First-principles data

According to RPBE, diffusion of the Al self-interstitial along the Σ7 (321)[-111] symmetric tilt grain boundary in CsCl-type NiAl (remark: not checked against measurements; the defect's lowest form includes an antisite, and might come apart) has a defect formation energy at the boundary minus that of the same defect in bulk NiAl of -3.63 eV.
At the RPBE level, diffusion of the Al self-interstitial along the coincidence interface of NiAl(110) with Ru(0001) (8:15 surface unit cells, twist angle 30°, in-plane strain in Ru of -0.2% and -2.2%) (remark: the same calculation in r2SCAN missed its lab check; an idealized interface; the defect's lowest form includes an antisite, and might come apart) shows a defect formation energy at the boundary minus that of the same defect in bulk NiAl of -2.86 eV.
At the RPBE level, diffusion of the Ni self-interstitial along the coincidence interface of NiAl(110) with bcc Ta(110) (2:3 surface unit cells, twist angle 0°, in-plane strain in Ta of 0.1% and 0.1%) (remark: the same calculation in r2SCAN missed its lab check; an idealized interface) shows a defect formation energy at the boundary minus that of the same defect in bulk NiAl of -2.90 eV.